the gas-phase dissociation TeF3⁻ → TeF2⁻ + F / ωB97M-V//ωB97X-D3(BJ) (remark: not checked against measurements) / fragmentation energy at 0 K 3.98 eV
4H-SiC (P6$_{3}$mc, hexagonal), F in an interstitial position adjacent to Si-site P, 4H polytype, 0 charge state, Si site with 4 C neighbors at 1.88–1.89 Å / r²SCAN (remark: such values missed their lab check) / initial-state C 1s BE shift vs. the perfect crystal (avg. of 2 atoms, 1.6 Å from defect center) 0.66 eV / initial-state Si 2p BE shift vs. the perfect crystal (avg. of 2 atoms, 2.2 Å from defect center) 0.29 eV / C 1s binding energy shift relative to defect-free bulk in the initial-state approximation (single atom 2.5 Å from the defect centre) -0.44 eV / Si 2p binding energy shift relative to defect-free bulk in the initial-state approximation (single atom 2.5 Å from the defect centre) 0.15 eV / Si 2p binding energy shift relative to defect-free bulk in the initial-state approximation (single atom 2.6 Å from the defect centre) 0.17 eV / C 1s binding energy shift relative to defect-free bulk in the initial-state approximation (single atom 2.6 Å from the defect centre) 0.86 eV
diamond cubic Si (Fd-3m), Se on Si's site next to interstitial O, charge +1, Cs symmetry / PBEsol at r2SCAN's lattice / mean bond length d_O–Si from the defect O to its 2 nearest Si atoms (64-atom host supercell, 1×1×1 k-mesh) 1.632 Å
a-SiN:H ([H] = 20 at.%, cell composition Si$_{44}$N$_{62}$H$_{26}$), one He atom, at the migration bottleneck of one model cell, inside a ring containing 8 Si and 8 N, centre 1.79 Å from the nearest atom of the guest-free glass, minimum guest–host distance 1.99 Å (He–H) / r2SCAN on r2SCAN+rVV10 geometries (remark: not checked against measurements; the glass is a bond-switching model) / permeation barrier (highest point on the lowest-barrier path through the glass, relative to the free gas) 0.74 eV / migration barrier from the lowest-energy site to the highest saddle point on the most favorable path through the glass 0.63 eV
gas-phase dissociative ionization e⁻ + SiF3(dmae) → SiF3⁺ + dmae + 2 e⁻, dmae: 2-dimethylaminoethoxo / r2SCAN-D4//ωB97X-D3(BJ) (remark: not checked against measurements) / thermodynamic threshold (T = 0 K) 14.33 eV
(100) face of Cu$_{2}$O with 5.6 bridging OH groups per square nanometer, as a model of natively oxidized copper, against amorphous SiO$_{2}$ with 4.1 OH groups per square nanometer, initial uptake of HfCl4 after the inhibitor (dimethylamino)trimethylsilane (100 Pa; a full layer wherever it stays), 10 Pa precursor partial pressure / transition-state theory on optB88-vdW//r2SCAN+rVV10 (no better than guessing on published processes) (remark: r2SCAN+rVV10 missed its lab check on sticking probabilities; first steps on ideal surfaces, not a film's selectivity; one patch of a glass that a learned potential made; the limits are for a further step that takes 1 s or no time; the slab has a lower form; this approach missed its lab check on selectivity; uptake on SiO2 may be too high; uptake on oxidised Cu is rough) / lower bound of log10 of the oxidized-Cu-to-SiO$_{2}$ uptake-rate ratio at 150 °C -8.2 / lower bound of log10 of the oxidized-Cu-to-SiO$_{2}$ uptake-rate ratio at 250 °C -6.0 / upper limit of the base-10 logarithm of the uptake rate on oxidised copper relative to SiO$_{2}$ at 150 °C -3.8 / upper limit of the base-10 logarithm of the uptake rate on oxidised copper relative to SiO$_{2}$ at 250 °C -3.2
gaseous HfCl(OH), name: chloro(hydroxo)hafnium / ωB97M-V//ωB97X-D3(BJ) (remark: the spin-orbit correction may lower a closed shell slightly too much) / Hf(6s) character of the hole left by vertical ionisation 65 % / Hf(5d) character of the hole left by vertical ionisation 30 % / rms radius of the orbital vacated by ionization without geometry relaxation 1.8 Å
the reaction CH2CCHC* → CHCCHC* + H* on Al-terminated θ-CuAl2(001) / r2SCAN+rVV10//rev-vdW-DF2 (remark: the same calculation in rev-vdW-DF2 missed its lab check; the surface itself rearranges) / E$_{a}$ from the adsorbed reactant 1.64 eV
polar orthorhombic (Pca21) ZrO2 with Cd on 3.12% of the cation sites and compensating vacancies on 1.56% of the O sites, stress-free, one quasi-random Zr31CdO63 cell, uniform polarization reversal through the tetragonal structure / LDA (remark: the same calculation in r2SCAN+rVV10 missed its lab check; real films switch at far lower fields) / E$_{c}$,int from the path's maximum slope, forward direction 8.1 MV/cm / intrinsic coercive field for backward switching, from the steepest slope of the energy path 7.0 MV/cm
first transition state in the aqueous cleavage of the Ge-Ge bond of GeH2(OH)-GeH3 (a cluster model of germanium) by HF, 3 further explicit waters, etchant at 1 mol/L, associative path; at this point: Ge-F forms and 4 H transfers / B3LYP-D4/C-PCM / distance between the central Ge and the leaving Ge 2.434 Å / imaginary frequency (absolute value) 367 1/cm / bond-forming Ge–F distance 2.160 Å / angle between the forming bond and the leaving-group bond 84 deg
a-Al$_{2}$O$_{3}$ with an OH site density of 7.2 sites/nm², tricarbonyl(cycloheptatriene)molybdenum adsorbed on a full inhibitor layer of ethanol (bound by EtOH + OH* → C2H5O* + H2O; 5.4 per nm²), less one molecule per cell,, 1.11 nm² surface unit cell / transition-state theory on rev-vdW-DF2//r2SCAN+rVV10 (remark: not checked against measurements; one patch of a glass that a learned potential made; the slab has a lower form; with estimated vibrations) / Arrhenius activation energy for molecular desorption (250 °C) 0.79 eV / 150 °C rate constant for desorption as the intact molecule, as log10(k/s⁻¹) 9.8 / 250 °C rate constant for desorption as the intact molecule, as log10(k/s⁻¹) 11.6 / 350 °C rate constant for desorption as the intact molecule, as log10(k/s⁻¹) 12.8
two H trapped at one O vacancy in amorphous In–Ga–Zn–O with an In:Ga:Zn cation ratio of 3:2:1, site-averaged / HSE06 (remark: a learned potential made the glass; not checked against measurements; in r2SCAN it would probably ionise first at some sites) / E$_{a}$,min of a single metal-to-metal H hop, q = 0 0.73 eV / smallest single-jump barrier from two H on metal atoms to one on a metal and one in an OH group in the 0 charge state 1.32 eV
Si(001) surface covered with Si$_{4}$O$_{5}$N$_{2}$, Si dangling bond (backed by three Si, a centre of the Pb family) near the interface, 0.9 Å into the Si from interface 1, total charge 0, reaction: Si-H → bare Si + H in a nearby bond / RPBE (remark: one path at one site in one model; the same calculation in HSE06 missed its lab check) / activation barrier in the forward direction 2.34 eV / activation energy for the reverse reaction, E$_{a}$,r 0.47 eV / reaction energy (negative = exothermic) 1.87 eV
SiBCN (amorphous, 8 at% H, model formula Si$_{28}$B$_{24}$N$_{54}$C$_{8}$H$_{10}$), reaction Si-N + NH3 → Si-NH2 + H-N of one molecule with one Si-N bond, typical-bond average, N = 3 / PBE0-D3(BJ) on r2SCAN+rVV10 geometries (remark: the same calculation in r2SCAN+rVV10 missed its lab check on reaction energies; the glass is a bond-switching model; this glass's gap and easiest reactions may be those of defects; many such bonds gave no path; at some sites the attacked bond doesn't fully break; at some sites the search may have missed a lower form) / reaction energy ΔE referenced to the isolated molecule and the bare glass, negative if favorable 2.47 eV
freestanding ZrO$_{2}$ membrane with (101) faces and 8 cation layers, derived from the polar oIII polymorph (Pca2_1), P$_{s}$ along c, 1 × (Cl⁻ on the + face, H⁺ on the − face) adsorbed per cell of area 37 Å² / HSE06 on r2SCAN+rVV10 geometries (remark: not checked against measurements; sensitive to the arrangement of H; the k-mesh can miss a band edge) / E$_{vac}$ − E$_{CBM}$(bulk) at the positive polar face 2.52 eV / E$_{vac}$ − E$_{CBM}$(bulk) at the negative polar face 1.28 eV
reaction of HF with SiF$_{2}$(NH$_{2}$)$_{2}$ in water to give NH$_{3}$ and SiF$_{3}$(NH$_{2}$), pure water as a continuum only, non-dissociated solutes at 1 mol/L / r2SCAN-D4/SMD//B3LYP-D4 (remark: checked against only a few measurements; the continuum hydrates HF too weakly) / ΔG at 25 °C -68.9 kJ/mol
NiSi(010) (clean surface, Pnma indexing, b = shortest axis), Cl atom (in Cl2P; bonded to P) of reacted PCl3 (split into Cl2P (on Ni and Si) and Cl (on Si)), at a coverage of 0.89/nm² / RPBE ΔSCF on r2SCAN+rVV10 geometries (remark: not checked against measurements; the thin slab distorts; the surface is metastable, as it has a lower form; other products may be lower) / ΔE$_{B}$(Cl 2p3/2) relative to P-bonded Cl in PCl$_{3}$ gas with the surface's pre-adsorption work function added -2.75 eV
amorphous In-Ga-Zn oxide (In:Ga:Zn = 1:4:1), Ga atom (bonded to 4 O; to 5 O without the defect; 2.73 Å from the defect) at interstitial H (charge +1; as a hydroxyl; nearest metals Ga at 2.5 Å, Ga at 2.5 Å, Ga at 2.7 Å, Ga at 2.7 Å and Ga at 2.8 Å) / HSE06 on r2SCAN geometries (remark: such values missed their lab check; a learned potential made the glass) / gallium-71 quadrupolar coupling C_Q 21.8 MHz
defect complex of an oxygen vacancy and an added fluorine atom near the a-Al$_{2}$O$_{3}$/a-In$_{3}$GaZn$_{2}$O$_{8}$ heterointerface, at a depth of 2.6 Å in amorphous In$_{3}$GaZn$_{2}$O$_{8}$ from interface 1 / HSE06 (remark: one site in one model; not checked against measurements) / binding energy (positive if bound) relative to interstitial F 5.9 Å into the amorphous In$_{3}$GaZn$_{2}$O$_{8}$, Fermi level at the CBM of amorphous In$_{3}$GaZn$_{2}$O$_{8}$ 1.25 eV
pair of neutral Be and Cr atoms in vacuum, lowest electronic state found, relative to the separated-atom limit / scalar-relativistic MP2 (remark: not checked against measurements) / interaction energy at a separation of 0.3 Å 895.9 eV / interaction energy at a separation of 0.35 Å 612.4 eV / interaction energy at a separation of 0.4 Å 435.5 eV / interaction energy at a separation of 0.45 Å 320.6 eV / interaction energy at a separation of 0.5 Å 242.3 eV / interaction energy at a separation of 0.6 Å 143.2 eV
α-quartz SiO$_{2}$, H in an interstitial position, charge state +1 / r²SCAN (remark: such values missed their lab check) / O 1s binding energy shift relative to defect-free bulk in the initial-state approximation (single atom 1.0 Å from the defect centre) 3.71 eV / O 1s binding energy shift relative to defect-free bulk in the initial-state approximation (single atom 1.9 Å from the defect centre) 1.36 eV / O 1s binding energy shift relative to defect-free bulk in the initial-state approximation (single atom 2.5 Å from the defect centre) 1.27 eV / O 1s binding energy shift relative to defect-free bulk in the initial-state approximation (single atom 2.6 Å from the defect centre) 1.31 eV / O 1s binding energy shift relative to defect-free bulk in the initial-state approximation (single atom 2.7 Å from the defect centre) 0.88 eV / O 1s binding energy shift relative to defect-free bulk in the initial-state approximation (single atom 2.9 Å from the defect centre) 0.85 eV
one Sb atom on a free-standing trigonal-prismatic (1H) MoS$_{2}$ monolayer missing two adjacent S atoms from its upper face, saddle-point geometry for through-sheet diffusion / r2SCAN+rVV10 / atom height above the monolayer mid-plane -1.58 Å / electrons lost by Sb according to Bader charge analysis 0.72 e / Hirshfeld spin moment of Sb 0.17 μ_B / total magnetization 1 μ_B / shortest antimony–sulfur distance 2.39 Å / shortest antimony–molybdenum distance 2.62 Å
amorphous InGaZnO4, In atom (bonded to 5 O and 1 H; to 6 O without the defect; 2.06 Å from the defect) (the higher in coupling of 2 such) at an O vacancy holding two H (charge 0; as two H on metals; the missing O was bonded to 3 In and 1 Ga; nearest metals Ga at 1.7 Å, In at 2.1 Å, In at 2.3 Å, In at 2.6 Å and Zn at 3.4 Å) / r²SCAN (remark: such values missed their lab check, which had only other elements; a learned potential made the glass; the sign means little, as η is near 1) / indium-115 quadrupolar coupling C_Q 109 MHz / asymmetry parameter η of the electric field gradient tensor 0.95
amorphous In-Ga-Zn-O (In:Ga:Zn = 3:1:1), Ga atom (bonded to 5 O; 3.70 Å from the defect) at an O vacancy holding one H (charge +1; as H on metal; the missing O was bonded to 1 In and 3 Zn; nearest metals Zn at 2.0 Å, Zn at 2.1 Å, Zn at 2.4 Å, In at 2.5 Å and In at 3.0 Å) / r²SCAN (remark: not checked against measurements; a learned potential made the glass; without the cell's charged background, about 0.2 eV higher per unit of positive charge; with the core hole its sign may differ) / initial-state contribution to the Ga 1s binding energy shift from the average over Ga atoms in the defect-free film -0.18 eV / initial-state ΔBE(Ga 1s) vs. the same atom without the defect 0.06 eV
gas-phase dissociative ionization e⁻ + In(NEtMe)2 → In(NEtMe) + NEtMe⁺ (rearranged) + 2 e⁻ / PBE0-D3(BJ)//ωB97X-D3(BJ) (remark: not checked against measurements) / thermodynamic threshold (T = 0 K) 5.88 eV
pair of neutral Mn and I atoms in vacuum, lowest-energy electronic solution found / scalar-relativistic r2SCAN / highest occupied molecular orbital (HOMO) energy at r = 0.7 Å -5.03 eV / highest occupied molecular orbital (HOMO) energy at r = 0.8 Å -5.24 eV / highest occupied molecular orbital (HOMO) energy at r = 0.9 Å -6.04 eV / highest occupied molecular orbital (HOMO) energy at r = 1 Å -5.05 eV / highest occupied molecular orbital (HOMO) energy at r = 1.1 Å -5.13 eV / highest occupied molecular orbital (HOMO) energy at r = 1.2 Å -4.77 eV
TiO$_{2}$ (anatase, 16 f.u.) with 2 of the Ti sites occupied by Y and 1 of the O sites vacant, lowest-energy arrangement identified, zero stress, space group P1, ideal anatase setting with a ≤ b, monodomain, clamped (constant-strain) response at 0 K / PBEsol (remark: the same calculation in r2SCAN+rVV10 missed its lab check; the anatase cell is probably only metastable; functionals disagree on whether it's polar; seems to include a switch that may be irreversible; the cell is polar, so this may be a frozen ferroelectric's response) / large-signal permittivity along a over ±1 MV/cm 77.6 / induced polarization P$_{ind}$ (1 MV/cm, E ∥ a, stiffer sense) 4.38 μC cm⁻² / stored energy density ∫E dP from 0 to 1 MV/cm along a, in the stiffer sense 2.15 J/cm³ / polarization change ΔP along a under 1 MV/cm applied in the dielectrically softer sense 9.19 μC cm⁻² / ESD at 1 MV/cm along a (softer bias polarity) 2.35 J/cm³
gas-phase insertion TiCpCl3 + SiCl2 → Ti(SiCl3)CpCl2 / ωB97X-D3(BJ) / ΔS‡ (298 K, 1 bar, singlet path, vs. separated reactants) -192.2 J/(mol K) / zero-point energy correction to the activation enthalpy from separated reactants (singlet pathway) 2.8 kJ/mol
otherwise H-saturated Ge(001)(2×1), reaction SiH2Cl* + H* → SiH2* + HCl(g) (elimination from an adsorbed fragment; the group's Cl leaves with the other site's H) at neighbouring atoms of two dimers in one row (Ge-SiH2Cl and Ge-H), surface cell area 2.56 nm² / rev-vdW-DF2//r2SCAN+rVV10 (remark: not checked against measurements) / activation barrier relative to the start of the reaction pathway 2.28 eV
one Cl atom on free-standing graphene with a six-atom hole (one ring) whose 6 rim atoms each carry one H / transition-state theory on RPBE-D3(0) on r2SCAN+rVV10 geometries (remark: not checked against measurements; rough, by a factor of ten or more; no tunnelling) / log10 k (k in s⁻¹) for crossing the sheet's penetration barrier at 25 °C, starting from the landing site -14.9 / log10 k (k in s⁻¹) for crossing the sheet's penetration barrier at 400 °C, starting from the landing site 0.0
orthorhombic-phase Hf$_{0.5}$Zr$_{0.5}$O$_{2}$ layer contacted on both sides by tungsten (001), W atom (bonded to 8 W at 2.55 to 3.27 Å and 2 Hf at 2.80 to 3.18 Å; in the electrode's outer plane that the polarization points towards) in a stack / r²SCAN (remark: one small model of the interface) / tungsten net charge from Bader partitioning of the ground-state density -0.65 e
inward diffusion of H at the Ru/Si-terminated CsCl-type RuSi(110) surface, 1.4 H atoms/nm², from its most stable site up to 2.15 Å deep to that 2.15 to 4.3 Å deep, no tunneling / rev-vdW-DF2 + harmonic transition-state theory (remark: not checked against measurements) / log₁₀(k/s⁻¹) at 200 °C 4.7 / log₁₀(k/s⁻¹) at 300 °C 6.2 / log₁₀(k/s⁻¹) at 400 °C 7.1